DFT results

amorphous TiO2 with 4.1 OH per nm², reaction [C6H5N]H* + Ru(EtCp)2 → [C6H5N]Ru(EtCp)* + EtCpH (Ru(EtCp)2 = bis(ethylcyclopentadienyl)ruthenium) at a full inhibitor layer of aniline (bound by aniline + OH* → C6H6N* + H2O; 2.7 per nm²), 1.46 nm² cell, gas at 10 Pa
functional: transition-state theory on optB88-vdW//r²SCAN+rVV10
remark: not checked against measurements; an unconfirmed saddle; one patch of a glass that a learned potential made; the separated products may be too high; with estimated vibrations
base-10 logarithm of the per-site net rate in s⁻¹ at 150 °C, assuming no competing reactions: -15.2
base-10 logarithm of the per-site net rate in s⁻¹ at 250 °C, assuming no competing reactions: -11.2
base-10 logarithm of the per-site net rate in s⁻¹ at 350 °C, assuming no competing reactions: -9.7

amorphous SiO$_{2}$ surface bearing 4.1 OH groups per nm², reaction O-H* + SiH(NMe2)3 → O-SiH(NMe2)2* + HNMe2 (SiH(NMe2)3 = tris(dimethylamino)silane) at a full inhibitor layer of (dimethylamino)trimethylsilane (bound by SiMe3(NMe2) + H* → SiC3H9* + C2H7N; 2.8 per nm²), 1.45 nm² slab cell, gas phase at 10 Pa
functional: transition-state theory on r²SCAN+rVV10
remark: not checked against measurements; a higher saddle may lie on the way; an unconfirmed saddle; one patch of a glass that a learned potential made; the by-product is still bonded; the slab has a lower form; with estimated vibrations
base-10 logarithm of the per-site net rate in s⁻¹ at 150 °C, assuming no competing reactions: -23.2
base-10 logarithm of the per-site net rate in s⁻¹ at 250 °C, assuming no competing reactions: -19.5
base-10 logarithm of the per-site net rate in s⁻¹ at 350 °C, assuming no competing reactions: -16.9

amorphous Si$_{3}$N$_{4}$ film surface with NH$_{2}$ and NH site densities of 4.3 and 4.3 nm⁻², respectively, reaction [C5H9O2]* + MoCl5 → Cl* + [C5H9O2]MoCl4 at a full inhibitor layer of pivalic acid (bound by tBuCOOH + NH2* → C5H9O2* + NH3; 3.4 per nm²), 1.16 nm² slab cell, gas phase at 10 Pa
functional: transition-state theory on optB88-vdW//r²SCAN+rVV10
remark: not checked against measurements; from a constrained structure, not a true saddle; its edge-sharing tetrahedra may be unusually reactive; one patch of a glass that a learned potential made; the final products' energy is unknown; the slab has a lower form; with estimated vibrations
base-10 logarithm of the per-site net rate in s⁻¹ at 250 °C, assuming no competing reactions: -50.8
base-10 logarithm of the per-site net rate in s⁻¹ at 400 °C, assuming no competing reactions: -40.0
base-10 logarithm of the per-site net rate in s⁻¹ at 550 °C, assuming no competing reactions: -33.0

bare Cu(111), reaction RuO4 → RuO3* + O* at a full inhibitor layer of benzenethiol (bound by PhSH → C6H5S* + ½ H2; 5.4 per nm²), less one molecule per cell,, 1.48 nm² cell, gas at 10 Pa
functional: transition-state theory on rev-vdW-DF2//r²SCAN+rVV10
remark: not checked against measurements; from a constrained structure, not a true saddle; the adsorbed precursor is ionized, so this holds only at about one per cell; the inhibitors move aside, over an unknown barrier; the top may be a constrained point on the way into the layer; with estimated vibrations
base-10 logarithm of the per-site net rate in s⁻¹ at 150 °C, assuming no competing reactions: -5.1
base-10 logarithm of the per-site net rate in s⁻¹ at 250 °C, assuming no competing reactions: -4.1
base-10 logarithm of the per-site net rate in s⁻¹ at 350 °C, assuming no competing reactions: -3.3

bare Mo(110) surface, reaction Mo-[C3H7Si]* + MoO2Cl2 → Mo-MoOCl2(O[C3H7Si])* at a full inhibitor layer of trichloro(propyl)silane (bound by Si(nPr)Cl3 → SiC3H7* + 3 Cl*; 2.0 per nm²), 1.54 nm² slab cell, gas phase at 10 Pa
functional: transition-state theory on r²SCAN+rVV10
remark: not checked against measurements; from a constrained structure, not a true saddle; the product can fall back, so it assumes a further step that takes 1 s; the top may be a constrained point on the way into the layer; with estimated vibrations
base-10 logarithm of the per-site net rate in s⁻¹ at 250 °C, assuming no competing reactions: 0.5
base-10 logarithm of the per-site net rate in s⁻¹ at 400 °C, assuming no competing reactions: -2.8
base-10 logarithm of the per-site net rate in s⁻¹ at 550 °C, assuming no competing reactions: -4.9

amorphous Al2O3 with 7.2 OH per nm², reaction Ru(tmm)(CO)3 → Ru(tmm)(CO)2* + CO (Ru(tmm)(CO)3 = tricarbonyl(trimethylenemethane)ruthenium) at a full inhibitor layer of ethanol (bound by EtOH + OH* → C2H5O* + H2O; 5.4 per nm²), 1.11 nm² cell, gas at 10 Pa
functional: transition-state theory on HSE06-D3(BJ)//r²SCAN+rVV10
remark: not checked against measurements; from a constrained structure, not a true saddle; one patch of a glass that a learned potential made; the final products' energy is unknown; the slab has a lower form; with estimated vibrations
base-10 logarithm of the per-site net rate in s⁻¹ at 150 °C, assuming no competing reactions: -51.6
base-10 logarithm of the per-site net rate in s⁻¹ at 250 °C, assuming no competing reactions: -41.8
base-10 logarithm of the per-site net rate in s⁻¹ at 350 °C, assuming no competing reactions: -35.1

amorphous HfO2 with 6.7 OH per nm², reaction C6H6N* + H* → aniline at a full inhibitor layer of aniline (bound by aniline + OH* → C6H6N* + H2O; 4.2 per nm²), 1.19 nm² cell
functional: transition-state theory on HSE06-D3(BJ)//r²SCAN+rVV10
remark: r2SCAN+rVV10 missed its lab check on layers' densities and losses; a higher saddle may lie on the way; an unconfirmed saddle; one patch of a glass that a learned potential made; other bonds change too; the loss may only thin the layer; with estimated vibrations
base-10 logarithm of the per-site net rate in s⁻¹ at 150 °C, assuming no competing reactions: 0.2
base-10 logarithm of the per-site net rate in s⁻¹ at 250 °C, assuming no competing reactions: 3.6
base-10 logarithm of the per-site net rate in s⁻¹ at 350 °C, assuming no competing reactions: 5.9
base-10 logarithm of the per-site net rate in s⁻¹ at 450 °C, assuming no competing reactions: 7.5

bare W(110) surface, reaction Zr(NMe2)4 → Zr(NMe2)3* + NMe2* (Zr(NMe2)4 = tetrakis(dimethylamido)zirconium) at a full inhibitor layer of acetylacetone (enol) (bound by Hacac → C5H7O2* + ½ H2; 2.7 per nm²), 1.48 nm² slab cell, gas phase at 10 Pa
functional: transition-state theory on r²SCAN+rVV10
remark: not checked against measurements; from a constrained structure, not a true saddle; the inhibitors move aside, over an unknown barrier; the product can fall back, so it assumes a further step that takes 1 s; with estimated vibrations
base-10 logarithm of the per-site net rate in s⁻¹ at 150 °C, assuming no competing reactions: -32.0
base-10 logarithm of the per-site net rate in s⁻¹ at 250 °C, assuming no competing reactions: -29.8
base-10 logarithm of the per-site net rate in s⁻¹ at 350 °C, assuming no competing reactions: -28.3

pristine (100) surface of TiC, reaction MoO2Cl2 → MoO2Cl* + Cl*, 1.21 nm² slab cell, gas phase at 10 Pa
functional: transition-state theory on r²SCAN+rVV10
remark: this method missed its lab check on sticking probabilities; the product can fall back, so it assumes a further step that takes 1 s; the saddle may be that of another motion
base-10 logarithm of the per-site net rate in s⁻¹ at 150 °C, assuming no competing reactions: -10.4
base-10 logarithm of the per-site net rate in s⁻¹ at 250 °C, assuming no competing reactions: -8.1
base-10 logarithm of the per-site net rate in s⁻¹ at 350 °C, assuming no competing reactions: -6.6
base-10 logarithm of the per-site net rate in s⁻¹ at 450 °C, assuming no competing reactions: -5.5

pristine (100) surface of TiN, reaction Mo(PhEt)2 → Mo(PhEt)* + PhEt* (Mo(PhEt)2 = bis(ethylbenzene)molybdenum) at a full inhibitor layer of bis(dimethylamino)dimethylsilane (bound by SiMe2(NMe2)2 → SiC4H12N* + C2H6N*; 1.1 per nm²), less one molecule per cell,, 1.78 nm² slab cell, gas phase at 10 Pa
functional: transition-state theory on r²SCAN+rVV10
remark: not checked against measurements; a by-product's leaving isn't counted; a structure isn't fully relaxed; from a constrained structure, not a true saddle; with estimated vibrations
base-10 logarithm of the per-site net rate in s⁻¹ at 150 °C, assuming no competing reactions: 4.2
base-10 logarithm of the per-site net rate in s⁻¹ at 250 °C, assuming no competing reactions: 4.1
base-10 logarithm of the per-site net rate in s⁻¹ at 350 °C, assuming no competing reactions: 3.8

bare Ru(0001) surface, reaction [C6H6N]* + HfCp2Cl2 → Cl* + [C6H6N]Hf(C5H5)2Cl* (HfCp2Cl2 = dichlorobis(cyclopentadienyl)hafnium) at a full inhibitor layer of aniline (bound by aniline → C6H6N* + ½ H2; 1.9 per nm²), 1.57 nm² slab cell, gas phase at 10 Pa
functional: transition-state theory on rev-vdW-DF2//r²SCAN+rVV10
remark: not checked against measurements; the product can fall back, so it assumes a further step that takes 1 s; with estimated vibrations
base-10 logarithm of the per-site net rate in s⁻¹ at 150 °C, assuming no competing reactions: -0.2
base-10 logarithm of the per-site net rate in s⁻¹ at 250 °C, assuming no competing reactions: -2.9
base-10 logarithm of the per-site net rate in s⁻¹ at 350 °C, assuming no competing reactions: -4.8

m-ZrO$_{2}$(-111) hydroxylated with 4.5 bridging OH nm⁻², reaction C6H6N* + H2O → aniline + OH* at a full inhibitor layer of aniline (bound by aniline + OH* → C6H6N* + H2O; 2.3 per nm²), 1.33 nm² slab cell, gas phase at 10 Pa
functional: transition-state theory on r²SCAN+rVV10
remark: this method missed its lab check on layers' densities and losses
base-10 logarithm of the per-site net rate in s⁻¹ at 150 °C, assuming no competing reactions: 0.9
base-10 logarithm of the per-site net rate in s⁻¹ at 250 °C, assuming no competing reactions: 4.1
base-10 logarithm of the per-site net rate in s⁻¹ at 350 °C, assuming no competing reactions: 4.5
base-10 logarithm of the per-site net rate in s⁻¹ at 450 °C, assuming no competing reactions: 4.4

Cu2O(100) with 5.6 bridging OH per nm² (a model of copper's native oxide), reaction Ru(tmm)(CO)3 → Ru(tmm)(CO)2* + CO (Ru(tmm)(CO)3 = tricarbonyl(trimethylenemethane)ruthenium) at a full inhibitor layer of ethanol (bound by EtOH + OH* → C2H5O* + H2O; 5.6 per nm²), less one molecule per cell,, 1.43 nm² cell, gas at 10 Pa
functional: transition-state theory on rev-vdW-DF2//r²SCAN+rVV10
remark: not checked against measurements; with estimated vibrations
base-10 logarithm of the per-site net rate in s⁻¹ at 150 °C, assuming no competing reactions: -26.8
base-10 logarithm of the per-site net rate in s⁻¹ at 250 °C, assuming no competing reactions: -21.9
base-10 logarithm of the per-site net rate in s⁻¹ at 350 °C, assuming no competing reactions: -18.6